First-principles data

crystal & space group & case & theory & result \\
\hline
HfTi2O6 & C222 & on the lattice of GeTi2O6 & DFT (PBE) & average nearest-neighbor distance 1.794 Å; ⟨d$_{NN}$⟩ (Hf site, 4-fold coordination) 1.910 Å \\
NaCrSe2 & R-3m & +1.5% uniaxial strain along [1-100], other dimensions held & DFT (PBEsol) & average nearest-neighbor distance 2.642 Å; minimum first-shell distance around Cr 2.535 Å; longest center-to-vertex distance in the Cr coordination polyhedron 2.549 Å \\